First-principles data

galena (PbS), Mg on the Pb site (Mg_Pb) by hybrid DFT (HSE06) => distance from the Mg atom to its nearest neighbour, S (charge 0) 2.65 Å, displacement of the Mg atom from the lattice site (charge 0) 0.00 Å